Formula & Symmetry & Method & Remark & Magnetic moment [μB/atom] \\
\hline
Pt3Ta & P2_1/m, #11 & r²SCAN & - & 0.00 \\
Nb4Ta3C7 & P6_3/m, #176 & r²SCAN & - & 0.00 \\
Sc2Ge3Br6Cl6 & P-31m, #162 & r²SCAN+rVV10 & - & 0.00 \\
Sc3ON2 & Immm & r²SCAN & - & 0.00 \\
HfMgAg2O4 & P2/m, #10 & r²SCAN & - & 0.00 \\
NbNaTe2 & P2_1/m, #11 & r²SCAN+rVV10 & - & 0.00 \\
Al4BeMgSi2N8 & Pm, #6 & r²SCAN & - & 0.00 \\
Y11Ge10 & I4/mmm, #139 & r²SCAN & - & 0.00 \\
Ga4ZnCo2Si & P2, #3 & r²SCAN+rVV10 & - & 0.00 \\
RaCN2 & R-3m & r²SCAN+rVV10 & - & 0.00 \\
InLiN & P-3m1, #164 & r²SCAN & - & 0.00 \\
Heusler SnPd2Yb & - & r²SCAN & the magnetic order is undecided & 0.10 \\